Calculated properties

Crystal & Symmetry & Theory & Result \\
\hline
ScRhAl2 & Cmcm, no. 63 & r2SCAN meta-GGA & Vzz at the Sc nucleus -4.12 ×10²¹ V/m²; asymmetry parameter η of the Sc EFG tensor 0.76; Sc quadrupolar coupling constant CQ (absolute value) 21.9 MHz; highest-frequency Sc NQR line 4.40 MHz; Vzz at the Rh nucleus -4.33 ×10²¹ V/m²; asymmetry parameter η of the Rh EFG tensor 0.81 \\
Ti6IrSn2 & P-62m, no. 189 & r2SCAN meta-GGA & Vzz at the Sn nucleus 20.5 ×10²¹ V/m²; asymmetry parameter η of the Sn EFG tensor 0.03 \\
Zr2CoGa2 & C2/m, no. 12 & r2SCAN meta-GGA & Vzz at the Co nucleus 3.93 ×10²¹ V/m²; asymmetry parameter η of the Co EFG tensor 0.08; Co quadrupolar coupling constant CQ (absolute value) 39.9 MHz; highest-frequency Co NQR line 8.55 MHz \\
NaInS2 & R-3m & r2SCAN meta-GGA & Vzz at the Na nucleus -0.23 ×10²¹ V/m²; asymmetry parameter η of the Na EFG tensor 0.00; Na quadrupolar coupling constant CQ (absolute value) 0.571 MHz; highest-frequency Na NQR line 0.286 MHz; Vzz at the In nucleus 1.10 ×10²¹ V/m²; asymmetry parameter η of the In EFG tensor 0.00 \\
CaNiH3BP2O10 & C2/c, no. 15 & r2SCAN+U & Vzz at the P nucleus 2.90 ×10²¹ V/m²; asymmetry parameter η of the P EFG tensor 0.75 \\
FrAl(NH2)4 & P4/n, no. 85 & r2SCAN+rVV10 & Vzz at the N nucleus -7.01 ×10²¹ V/m²; asymmetry parameter η of the N EFG tensor 0.74; N quadrupolar coupling constant CQ (absolute value) 3.46 MHz; highest-frequency N NQR line 3.24 MHz \\
Sc4Ru2PdIn & R-3m, no. 166 & r2SCAN meta-GGA & Vzz at the Ru nucleus -1.10 ×10²¹ V/m²; asymmetry parameter η of the Ru EFG tensor 0.00; Ru quadrupolar coupling constant CQ (absolute value) 12.3 MHz; highest-frequency Ru NQR line 3.68 MHz; Vzz at the Pd nucleus 1.59 ×10²¹ V/m²; asymmetry parameter η of the Pd EFG tensor 0.00 \\
Ca2Pt3CuAs4 & P-4m2, no. 115 & r2SCAN meta-GGA & Vzz at the Ca nucleus 0.53 ×10²¹ V/m²; asymmetry parameter η of the Ca EFG tensor 0.81; Ca quadrupolar coupling constant CQ (absolute value) 0.522 MHz; highest-frequency Ca NQR line 0.104 MHz; Vzz at the Cu nucleus -0.07 ×10²¹ V/m²; asymmetry parameter η of the Cu EFG tensor 0.00 \\
Sr2ZrTiO6 & Fm-3m & r2SCAN meta-GGA & Vzz at the Sr nucleus 0.00 ×10²¹ V/m²; Vzz at the Zr nucleus 0.00 ×10²¹ V/m²; Vzz at the Ti nucleus 0.00 ×10²¹ V/m²; Vzz at the O nucleus -0.31 ×10²¹ V/m²; asymmetry parameter η of the O EFG tensor 0.00; O quadrupolar coupling constant CQ (absolute value) 0.191 MHz \\
NiGa2SnO6 & R3, no. 146 & r2SCAN+U & Vzz at the Ni nucleus 0.00 ×10²¹ V/m²; Vzz at the Sn nucleus 3.88 ×10²¹ V/m²; asymmetry parameter η of the Sn EFG tensor 0.00 \\
Sc3Ni4Ge2Si2 & Immm & r2SCAN meta-GGA & Vzz at the Ni nucleus -2.73 ×10²¹ V/m²; asymmetry parameter η of the Ni EFG tensor 0.48; Ni quadrupolar coupling constant CQ (absolute value) 10.7 MHz; highest-frequency Ni NQR line 5.55 MHz; Vzz at the Ge nucleus 9.51 ×10²¹ V/m²; asymmetry parameter η of the Ge EFG tensor 0.18 \\
RbVF4·2H2O & C2/c & r2SCAN+U & Vzz at the Rb nucleus 4.07 ×10²¹ V/m²; asymmetry parameter η of the Rb EFG tensor 0.32; Rb quadrupolar coupling constant CQ (absolute value) 13.1 MHz; highest-frequency Rb NQR line 6.68 MHz; Vzz at the V nucleus -8.42 ×10²¹ V/m²; asymmetry parameter η of the V EFG tensor 0.06 \\